Computed values

- Si vacancy near the interface of nitrided SiO2 on Si0.75Ge0.25(110) strained to Si, Si0.75Ge0.25 side of interface 1, d = 2.7 Å, NN = 2 Ge + 2 Si: DFT-r2SCAN (remark: one site in one model; one charge is only metastable; a nearby site is lower; a lower state of another sort isn't counted; includes a wider rearrangement of the stack; its rebonding leaves an atom further out short of a bond; not converged with the cell's size; the same calculation in HSE06 missed its lab check) ε(+2/+1) − E_VBM, Si0.75Ge0.25 -0.65 eV
- a Si vacancy near the interface of HfO2/SiO2 on Si0.75Ge0.25(001) strained to Si, 3.1 Å into the Si0.75Ge0.25 from interface 4, the lower (001) face of Si0.75Ge0.25 against SiO2, at a site bonded to 2 Ge + 2 Si: DFT-HSE06 (remark: one site in one model; not converged with the cell's size; this method missed its lab check) ε(-1/-2) − E_VBM, Si0.75Ge0.25 0.67 eV, distance below the Si0.75Ge0.25 CBM of the Fermi level at which charge states -1 and -2 have equal formation energy 0.25 eV, thermodynamic transition level ε(-1/-2) relative to the valence band maximum of amorphous HfO2 4.16 eV, (-1/-2) charge transition level below the CBM of amorphous HfO2 1.40 eV, thermodynamic transition level ε(-1/-2) relative to the valence band maximum of amorphous SiO2 4.73 eV, (-1/-2) charge transition level below the CBM of amorphous SiO2 2.74 eV
- In on Si's site with added H near the interface of pseudomorphic Si0.75Ge0.25 on Si(001), 3.4 Å into the Si from interface 1: DFT-r2SCAN (remark: one site in one model; one charge is only metastable; the passivant doesn't stay bonded at the defect; the same calculation in HSE06 missed its lab check) ε(0/-1) − E_VBM, Si0.75Ge0.25 1.48 eV, ε(0/-2) − E_VBM, Si0.75Ge0.25 0.91 eV